DFT results

crystal & space group & case & experimental value & theory & remark & surface energy [J/m²] \\
\hline
ordered Hf0.5Ti0.5C & #166 & (10-10) surface plane, 5.5 Å thick film & - & DFT (PBEsol) & - & 4.20 \\
BiCuSeO & #129 & (100) surface plane, 7.7 Å thick film & - & PET-OMAD-S (machine-learned potential) & - & 0.53 \\
ordered Zr0.5Ti0.5O2 & #11 & (010) surface plane, 7.2 Å thick film & - & DFT (PBEsol) & - & 0.75 \\
HfTiSi4 & F222 & (110) surface, 6.4 Å film & - & PET-MAD-S 1.6 (machine-learned potential) & - & 2.29 \\
alpha-quartz GeO2 & P3221 & (0001) surface, 5.7 Å film & - & DFT (r2SCAN) & - & 1.91 \\
γ-TaNO & - & (001) surface plane, 12.8 Å thick film & - & DFT (PBE) & doubtful: it includes the strain energy of another functional's geometry & 1.09 \\
tetragonal zircon BiVO4 & I41/amd & (110) surface, 10.3 Å film & - & DFT (PBEsol) & - & 0.53 \\
Nb2SC & #44 & (010) surface plane, 6.4 Å thick film & - & BLYP & doubtful: it includes the strain energy of another functional's geometry & 1.20 \\
CV2 & #164 & (11-20) surface plane, 7.2 Å thick film & - & DFT (LDA) & doubtful: it includes the strain energy of another functional's geometry & 3.85 \\
orthorhombic lead fluoride & - & (010) surface plane, 3.9 Å thick film & - & MACE-MPA-0 (machine-learned potential) & - & 0.21 \\
In2Ga2AlAs5 & #8 & (010) surface plane, 6.2 Å thick film & - & PET-OMat-S (machine-learned potential) & - & 0.55 \\
CaCo2P2 & #139 & (100) surface plane, 5.7 Å thick film & - & DFT (LDA) & - & 1.74 \\
RuNi & #123 & (110) surface plane, 12.8 Å thick film & - & SevenNet-l3i5 (machine-learned potential) & - & 2.25 \\
FePdSi2 & #4 & (001) surface plane, 4.7 Å thick film & - & DFT (PBE) & doubtful & 1.11 \\
beta-nickel monoaluminide & - & (110) surface plane, 6.1 Å thick film & - & DFT (PBEsol) & - & 1.82 \\
NbW & Cmmm & (100) surface, 6.4 Å film & - & DFT (PBE) & doubtful: it includes the strain energy of another functional's geometry & 3.43 \\
ZrVP & Pnma & (100) surface, 6.6 Å film & - & DFT (r2SCAN) & doubtful: it includes the strain energy of another functional's geometry & 2.46 \\
K2NaCl3 & #139 & (110) surface plane, 6.2 Å thick film & - & DFT (LDA) & doubtful: it includes the strain energy of another functional's geometry & 0.20 \\
Ni2InSb & Pmn21 & (100) surface, 3.8 Å film & - & SevenNet-0 (machine-learned potential) & - & 0.77 \\
AuAg3 & #166 & (11-20) surface plane, 8.6 Å thick film & - & MACE-MPA-0 (machine-learned potential) & - & 0.85 \\
magnesium oxide & #225 & (001) surface plane, 6.2 Å thick film & surface energy 1.2 J/m² ((001) face, extrapolated to 0 K, cleavage or contact angle) & DFT (r2SCAN) & - & 1.10 \\
AlTaO4 & C2/m & (001) surface, 18.4 Å film & - & MACE-MPA-0 (machine-learned potential) & - & 0.77 \\
ScZrCu2 & P4/mmm & (110) surface, 9.0 Å film & - & DFT (r2SCAN) & doubtful: it includes the strain energy of another functional's geometry & 1.45 \\
lithium cuprate & #71 & (010) surface plane, 7.4 Å thick film & - & DFT (r2SCAN) & doubtful: it includes the strain energy of another functional's geometry & 0.71 \\
ordered W0.5Mo0.5C & #44 & (100) surface plane, 8.8 Å thick film & - & PET-OMAD-S (machine-learned potential) & - & 3.82 \\
Ti & P6/mmm & (11-20) surface, 9.1 Å film & Ti (P63/mmc): mean surface energy 1.7 J/m² & DFT (PBE) & - & 2.03 \\
YTaSi2 & #26 & (010) surface plane, 15.9 Å thick film & - & MACE-MPA-0 (machine-learned potential) & - & 1.59 \\
ordered Al0.25Ga0.75N & #8 & (010) surface plane, 6.4 Å thick film & - & DFT (PBE) & - & 1.74 \\
PtCuSn2 & #58 & (010) surface plane, 7.0 Å thick film & - & DFT (PBEsol) & - & 1.07 \\
yttrium monotelluride & #194 & (11-20) surface plane, 8.5 Å thick film & - & MACE-MPA-0 (machine-learned potential) & - & 0.66 \\
TaNb2C3 & I4/mmm & (001) surface, 6.7 Å film & - & DFT (PBEsol) & - & 1.78 \\
wurtzite cadmium sulfide & #186 & (11-20) surface plane, 10.3 Å thick film & - & DFT (PBE) & doubtful: it includes the strain energy of another functional's geometry & 0.33 \\